Simulation summary

Crystal  Space group  Method  Phonon free energy Fph(50 K) [meV per atom]  Phonon free energy Fph(100 K) [meV per atom]  Phonon free energy Fph(200 K) [meV per atom]  Phonon free energy Fph(298 K) [meV per atom]  Phonon free energy Fph(600 K) [meV per atom]  Phonon free energy Fph(1000 K) [meV per atom]
Dy2Pd2Cd  No. 127  DFT (r2SCAN)  16  8  -24  -67  -244  -540
Ni2MnGeO6  No. 146  r2SCAN+U  74  73  68  56  -16  -167